Calculated properties

formula & symmetry & system & method & remark & result \\
\hline
m-hafnia & - & defect pair of titanium substituting for hafnium and fluorine substituting for oxygen, at the O site with 3 Hf neighbors (average distance 2.08 Å), spin moment 1 μB in the 0 charge state and 2 μB in the -1 charge state & DD-r2SCAN & such values missed their lab check & vertical emission energy for recombination of a conduction band electron with the defect in charge state 0 0.32 eV; vertical photoionisation energy for electron release from charge state -1 2.33 eV \\
alpha-aluminum oxide & #167 & defect pair of a vacant oxygen site and fluorine substituting for oxygen, μ_tot(q = 0) = 1 μB, μ_tot(q = -1) = 0 μB & HISS & such values missed their lab check & vertical emission energy for recombination of a conduction band electron with the defect in charge state 0 0.18 eV; vertical photoionisation energy for electron release from charge state -1 3.01 eV; vertical emission energy for recombination of a valence band hole with the defect in charge state -1 6.44 eV; vertical photoionisation energy for hole release from charge state 0 9.27 eV \\